First-principles data

With r²SCAN + SOC, we obtain for MgVNi$_{14}$ (No. 123) a magnetic anisotropy constant of 0.39 MJ/m³, a magnetic anisotropy energy of 0.032 meV per magnetic atom, a magnetic anisotropy field of 2.0 T, a magnetic hardness parameter of 1.46 and a bound on the energy product of 46 kJ/m³. With r²SCAN + SOC, we obtain for V$_4$Rh$_4$Pd$_5$ (No. 87) a magnetic anisotropy constant of 0.029 MJ/m³ and a magnetic anisotropy energy of 0.0083 meV per magnetic atom. Calculations on Zn$_3$Fe$_2$(SeO$_3$)$_6$ (No. 14) with r²SCAN + SOC yield a magnetic anisotropy constant of 0.082 MJ/m³ and a magnetic anisotropy energy of 0.10 meV per magnetic atom. Calculations on Zr$_4$FePd (No. 124) with r²SCAN + SOC yield a magnetic anisotropy constant of 0.18 MJ/m³ and a magnetic anisotropy energy of 0.14 meV per magnetic atom. Calculations on ZrMnPt$_6$ (No. 123) with r²SCAN + SOC yield a magnetic anisotropy constant of -1.88 MJ/m³ and a magnetic anisotropy energy of -1.5 meV per magnetic atom. Calculations on V4Mn3Co (Pmmm) with r²SCAN + SOC yield a magnetic anisotropy constant of 0.089 MJ/m³ and a magnetic anisotropy energy of 0.0070 meV per magnetic atom. Calculations on V$_2$Ni$_9$Sn (No. 123) with r²SCAN + SOC yield a magnetic anisotropy constant of 0.12 MJ/m³ and a magnetic anisotropy energy of 0.050 meV per magnetic atom. Calculations on Sr6YFe(BO3)6 (R-3) with r²SCAN + SOC yield a magnetic anisotropy constant of 0.013 MJ/m³ and a magnetic anisotropy energy of 0.033 meV per magnetic atom. With r²SCAN + SOC, we obtain for ZrNi$_2$P$_2$ (No. 164) a magnetic anisotropy constant of -0.068 MJ/m³ and a magnetic anisotropy energy of -0.015 meV per magnetic atom. Calculations on Sc$_2$CoIn (No. 123) with r²SCAN + SOC yield a magnetic anisotropy constant of -0.13 MJ/m³ and a magnetic anisotropy energy of -0.062 meV per magnetic atom. Calculations on MnSn2 (Fddd) with r²SCAN + SOC yield a magnetic anisotropy constant of 0.50 MJ/m³ and a magnetic anisotropy energy of 0.20 meV per magnetic atom. With r²SCAN + SOC, we obtain for ScHf$_5$Co$_6$ (No. 71) a magnetic anisotropy constant of 0.27 MJ/m³ and a magnetic anisotropy energy of 0.054 meV per magnetic atom. With r²SCAN + SOC, we obtain for ordered Hf$_{0.5}$Ti$_{0.5}$Fe$_2$ (No. 164) a magnetic anisotropy constant of 0.099 MJ/m³, a magnetic anisotropy energy of 0.013 meV per magnetic atom, a magnetic anisotropy field of 0.25 T, a magnetic hardness parameter of 0.36 and a bound on the energy product of 148 kJ/m³. With r²SCAN + SOC, we obtain for Sr$_2$CoPtN (No. 123) a magnetic anisotropy constant of -0.64 MJ/m³ and a magnetic anisotropy energy of -0.40 meV per magnetic atom. With r²SCAN + SOC, we obtain for Hf$_4$CoNi (No. 97) a magnetic anisotropy constant of -2.18 MJ/m³ and a magnetic anisotropy energy of -1.5 meV per magnetic atom. Calculations on MnRh$_5$Zn$_2$ (No. 139) with r²SCAN + SOC yield a magnetic anisotropy constant of 0.58 MJ/m³ and a magnetic anisotropy energy of 0.39 meV per magnetic atom. Calculations on V$_3$Fe$_2$Ga$_2$ (No. 166) with r²SCAN + SOC yield a magnetic anisotropy constant of -0.20 MJ/m³ and a magnetic anisotropy energy of -0.023 meV per magnetic atom. Calculations on La2Co2SiC (Immm) with r²SCAN + SOC yield a magnetic anisotropy constant of 0.17 MJ/m³ and a magnetic anisotropy energy of 0.058 meV per magnetic atom. Calculations on LaNi$_3$Pt$_2$ (No. 191) with r²SCAN + SOC yield a magnetic anisotropy constant of 0.29 MJ/m³ and a magnetic anisotropy energy of 0.059 meV per magnetic atom. Calculations on VRh$_4$CuGa$_2$ (No. 123) with r²SCAN + SOC yield a magnetic anisotropy constant of -0.067 MJ/m³ and a magnetic anisotropy energy of -0.088 meV per magnetic atom. With r²SCAN + SOC, we obtain for TaCoIrPt (Pmmm) a magnetic anisotropy constant of 3.09 MJ/m³ and a magnetic anisotropy energy of 1.1 meV per magnetic atom. Calculations on Zr$_2$CoPt$_3$Si$_4$ (No. 115) with r²SCAN + SOC yield a magnetic anisotropy constant of -0.58 MJ/m³ and a magnetic anisotropy energy of -0.56 meV per magnetic atom. With r²SCAN + SOC, we obtain for MgFe2 (P63/mmc) a magnetic anisotropy constant of 0.011 MJ/m³ and a magnetic anisotropy energy of 0.0015 meV per magnetic atom. Calculations on Ca$_2$NiIr (No. 160) with r²SCAN + SOC yield a magnetic anisotropy constant of -1.47 MJ/m³ and a magnetic anisotropy energy of -0.48 meV per magnetic atom.